Simulation summary

crystal & symmetry & system & functional & remark & M$_{tot}$ per cell [Bohr magnetons] & max. atomic spin moment m$_{s}$ [Bohr magnetons] \\
\hline
Al7P3As4 & R3m & neutral Al vacancy (site 5 of 7), 42-atom cell & rev-vdW-DF2 & doubtful: the moment doesn't fit the electron count, so bands are partly filled on this k-mesh & 1.512 & 0.224 \\
rhombohedral In$_{7}$P$_{3}$As$_{4}$ & R3 & Ge on the As site ($\mathrm{Ge_{As}}$) (site 2 of 2), 1 out of 8 & r2SCAN & doubtful & 0.250 & 0.043 \\
trigonal PoSbBr & P3m1 & Ta on the Po site ($\mathrm{Ta_{Po}}$), 1 out of 9 & TASK & - & 0.990 & 0.766 \\
tetragonal Al$_{2}$PSb & I$\bar{4}$2d & Sn on the Sb site ($\mathrm{Sn_{Sb}}$), 1 out of 16 & HLE17 & - & 0.985 & 0.220 \\